First-principles data

| formula | case | theory | remark | energy barrier for moving the defect-free domain wall over the same wall area [eV] |
|---|---|---|---|---|
| La substituting for Hf at the 180° domain wall on (010) in ferroelectric orthorhombic (Pca2_1) HfO2 | with the tetragonal pattern reversed and the polar layers in register, which is locally Pbca, at -2% biaxial strain across the polar axis, charge -1, defect at (0, 0, 0) of the non-polar parent's cell, one defect per 52 Å² of wall, wall moving with oxygen crossing the cation plane | HSE06 on r2SCAN+rVV10 geometries | not checked against measurements | 0.831 |
| Zr in place of Al at the 180° domain wall on (21-30) in wurtzite AlN | an IDB* with a kink every 2½ cells, whose step moves those kinks, charge +1, one defect per 123 Å² of wall | LDA on r2SCAN+rVV10 geometries | not checked against measurements | 1.448 |
| tetragonal PbTiO3:N (N_O at a head-to-tail 90° DW, wall plane (101)) | DW area 89 Å² per defect, defect charge state -1, frac. coords. (0.5, 0, 0.5) in the nonpolar parent cell | r2SCAN+rVV10 | not checked against measurements; a lower bound | 0.043 |
| F replacing O at the 180° (100) DW in tetragonal-phase BaTiO3 | epitaxially strained to SrTiO3 (a and b fixed), charge state q = +1, defect at fractional coordinates (0.5, 0.5, 0) of the non-polar parent cell, one defect per 65 Å² of wall, planar wall motion | LDA on r2SCAN+rVV10 geometries | not checked against measurements; may not be converged with the cell's length | 0.378 |
| Mg replacing Ti at the 180° (100) DW in tetragonal-phase BaTiO3 | epitaxially strained to SrTiO3 (a and b fixed), charge state q = -2, defect at fractional coordinates (0.5, 0.5, 0.5) of the non-polar parent cell, one defect per 65 Å² of wall, planar wall motion | PBEsol on r2SCAN+rVV10 geometries | not checked against measurements | 0.335 |
| W substituting for Hf at the 180° domain wall on (100) in ferroelectric orthorhombic (Pca2_1) HfO2 | defect at (0, 0, 0) of the nonpolar prototype cell, charge state +2, one per 51 Å² of a wall that preserves the tetragonal pattern and polar-layer registry and moves with each O staying in its cation tetrahedron | PBEsol on r2SCAN+rVV10 geometries | not checked against measurements; depends on the cell's width | 0.321 |
| Y substituting for Hf at the 180° domain wall on (010) in ferroelectric orthorhombic (Pca2_1) HfO2 | tetragonal pattern maintained, polar layers aligned, +1% biaxial strain orthogonal to the polar axis, defect charge q = -1, located at (0, 0, 0) of the non-polar parent cell, one defect per 53 Å² of wall, oxygen staying within its cation tetrahedron as the wall moves | r2SCAN on r2SCAN+rVV10 geometries | not checked against measurements | 0.330 |
| Al_Zr–V_O pair at the 180° domain wall lying in the (010) plane of the polar o-phase (Pca2₁) of ZrO2 | opposite sign of tetragonal distortion in the two domains, no polar-layer offset, local Pbca structure, defect of charge +1 at fractional coordinates (0, 0, 0) and (-0.25, -0.25, -0.25) of the paraelectric parent, 3-coordinated oxygen site, wall area 54 Å² per defect, oxygen crosses the cation plane as the wall moves | r2SCAN+rVV10 | not checked against measurements | 0.656 |
| a vacancy of O at the 180° domain wall on (100) in polar orthorhombic (Pca21) HfO2 | with the tetragonal pattern kept and the polar layers in register, charge +1, defect at (0.25, 0.75, 0.25) of the non-polar parent's cell, 3-fold O site, one defect per 51 Å² of wall, wall moving with oxygen staying in its cation tetrahedron | r2SCAN on r2SCAN+rVV10 geometries | not checked against measurements; depends on the cell's width | 0.321 |
| Si_Ga substitutional defect at the 180° DW on (11-20) in wz-GaN | armchair inversion domain boundary, defect charge state +1, one defect per 114 Å² of wall area, wall kept planar as it moves | r2SCAN on r2SCAN+rVV10 geometries | not checked against measurements | 2.256 |
| Mg_Ga substitutional defect at the 180° DW on (11-20) in wz-GaN | armchair inversion domain boundary, defect charge state -1, one defect per 114 Å² of wall area, wall kept planar as it moves | HSE06 on r2SCAN+rVV10 geometries | not checked against measurements | 2.262 |
| magnesium replacing aluminum paired with a vacancy of nitrogen at the 180-degree domain wall on (11-20) in wurtzite AlN | inversion domain boundary of armchair type, boundary area per complex 107 Å², charge state +2, constituents at (0.333, 0.667, 0) and (-0.333, 0.333, 0) in the nonpolar reference structure, boundary forced to stay flat as it advances | r2SCAN+rVV10 | not checked against measurements | 2.042 |
| H_i⁺ bound to O at the 180° DW on (110) in t-PbTiO3 | a and b constrained to SrTiO3 substrate values, total defect charge q = +1, defect at x, y, z = (0.5, 0.5, 0) in the non-polar parent phase cell, one per 91 Å² of wall area | HSE06 on r2SCAN+rVV10 geometries | not checked against measurements; may not be converged with the cell's length | 0.432 |